Computed values

formula, symmetry, functional, remark, result
PtNiCo2W2Ti2, "Cmmm, no. 65", SevenNet-0 (machine-learned potential), -, shear modulus (Hill average) 57.68 GPa; Young's modulus (Hill average) 160.1 GPa; Poisson's ratio (Hill average) 0.388; longitudinal speed of sound in a polycrystal 4.983 km/s; transverse speed of sound in a polycrystal 2.134 km/s; elastic Debye temperature 300.2 K
Au3CoCa2, "C2/m, no. 12", DFT (r2SCAN), -, longitudinal speed of sound in a polycrystal 3.538 km/s; transverse speed of sound in a polycrystal 1.760 km/s; elastic Debye temperature 216.0 K
Ag12Al5Sn, P-62m, DFT (r2SCAN), -, density 8.368 g/cm³; mean distance to the nearest neighbour 2.753 Å; mean distance from the Sn site to its 11 nearest neighbours 2.880 Å
SnZnPb2Se2S2, "Pm, no. 6", MS-B86bl, doubtful: it includes the strain energy of another functional's geometry, formation energy -0.35 eV/atom